Calculations on MoGe2C3 (P3m1) with OFR2 yield a ΔHf of 0.46 eV atom⁻¹.